HSE06 on r²SCAN geometries gives a Zn atom (bonded to 5 O; to 4 O without the defect; 3.41 Å from the defect) at an O vacancy (charge +2; the missing O was bonded to 2 In and 2 Zn; nearest metals Zn at 2.2 Å, In at 2.3 Å, In at 2.4 Å, Zn at 2.5 Å and Zn at 3.4 Å) in amorphous form of InGaZnO4 (remark: such values missed their lab check; a learned potential made the glass) a ⁶⁷Zn quadrupole coupling C_Q (eQV_zz/h) of -25.7 MHz.

LAK on r²SCAN geometries gives a Zn atom (with a share of the trapped electrons; neighbours O at 1.97, 1.97 and 2.00 Å; nearest metal In at 2.56 Å; 2.48 Å from the defect) at an O vacancy holding one H (charge -1; as H on metal; the missing O was bonded to 2 In and 2 Zn; nearest metals Zn at 1.9 Å, In at 2.1 Å, In at 2.1 Å, Zn at 2.5 Å and In at 3.2 Å) in amorphous phase of In-Ga-Zn-O with 5:1:6 cation stoichiometry (remark: such values missed their lab check; a learned potential made the glass; it may ionize in a larger cell; metals trap two of the electrons, and in HSE06 such forms are almost never as stable as charge +1; the sign means little, as η is near 1) a ⁶⁷Zn quadrupole coupling C_Q (eQV_zz/h) of -12.8 MHz and an asymmetry parameter of the nuclear quadrupole interaction of 0.81.